DFT results

## TaSe2 (P-6m2), Sb substituting for Se (site 3 of 4), 1 in 24
r2SCAN+D3(BJ) results
lattice constant a: 3.453 Å
lattice constant c: 25.51 Å
mean distance from the doped site to its 3 nearest neighbours: 2.802 Å
change in volume per atom: -0.123 %

## K2BC3N3 (Fdd2)
LDA results
remark: doubtful: it includes the strain energy of another functional's geometry
formation energy: -0.26 eV per atom

## AgCu9 (Cmmm, #65), neutral interstitial C (C_i), 50-atom supercell, Cu-rich conditions
r2SCAN results
formation energy: 2.22 eV

## MgIn2GeO6 (R3), P substituting for O (site 2 of 2), 1 in 24
HSE06 results
calculated widest gap near the Fermi level: 1.652 eV
calculated gap between filled and empty levels: 1.652 eV
net spin moment of the cell: 1 μB
largest spin moment on one atom: 0.400 μB

## Co4Ga3Mg (R-3m, #166)
HSE12 results
density of states within about 0.4 eV of the Fermi level: 0.174 states/eV per atom

## Al5GaIn2S4Se4 (Cm, #8)
rVV10 results
hole mass (harmonic mean over directions): 0.506 m_e

## Au2PRbSe4 (I222, #23), (010) facet, film thickness 8.0 Å
HSE06 results
surface energy: 0.06 J/m²

## wurtzite gallium monophosphide (P63mc, #186), (11-20) facet, film thickness 7.7 Å
PBEsol results
ionization potential: 5.54 eV
expt.: GaP (F-43m): ionisation energy 5.83 eV (photothreshold)

## gallium(II) oxide (Immm, #71), (010) facet, film thickness 6.0 Å
HISS results
calculated smallest direct gap: 3.825 eV

## dinickel germanide (P63/mmc, #194), substitutional Cr on the Ge site (Cr_Ge), 16.7% Cr-doped
HSEsol results
spin polarisation near the Fermi level: 0.89 %
largest spin moment on one atom: 3.291 μB

## BaIn5Rh2 (Immm, #71), (010) facet, film thickness 19.5 Å
PBEsol results
work function: 3.66 eV

## LuAlSi (Cmcm), neutral Al vacancy, 36-atom cell, from the pure elements
PET-OMAD-S (machine-learned potential) results
formation energy: 1.31 eV

## Sc4CNO2 (I4/mmm), neutral C vacancy, 40-atom cell
PBEsol results
density of states within about 0.4 eV of the Fermi level: 0.219 states/eV per atom

## S2Sc3 (R-3c, #167), (0001) facet, film thickness 5.8 Å
HSE06 results
remark: doubtful: it includes the strain energy of another functional's geometry
surface energy: 1.18 J/m²

## BaCuScSe3 (P21/m, #11), substitutional Br on the Se site (Br_Se) (next to 1 Cu and 2 Sc), substitution level 1/12
r2SCAN+rVV10 results
substitution energy: 0.49 eV

## ordered Mg0.25Cd0.75B2 (P6/mmm, #191)
r2SCAN results
density: 5.779 g/cm³
mean distance to the nearest neighbour: 2.075 Å
lattice constant a: 6.261 Å
lattice constant c: 3.793 Å
mean distance from Mg to its 12 nearest neighbours: 2.614 Å
mean distance from Cd to its 12 nearest neighbours: 2.622 Å